formula; symmetry; system; functional; remark; result; observed
Cd2Sn4S3Se3; P2/m; biaxially strained by +3% in the (100) plane, cell otherwise fixed; GGA-PBEsol; doubtful; energy relative to the unstrained structure 16.44 meV atom⁻¹; -
ordered ZnSe0.5Te0.5; R3m; -; GGA-PBEsol; -; calculated electronic band gap 0.51 eV; ZnSe0.5Te0.5 (alloy, F-43m): band gap 2.12 eV
rutile MnF2; P42/mnm; -; SevenNet-l3i5 (machine-learned potential); -; bulk elastic modulus 78 GPa; bulk modulus 89.81 GPa (rutile, 298 K, adiabatic, Hill average from single-crystal elastic constants, ultrasonic pulse)
ordered Sn0.5Ge0.5O2; Pmn2_1; (010) plane strained biaxially by -1%; SevenNet-0+D3(BJ) (machine-learned potential); -; average volume per atom 10.9 A^3/atom; -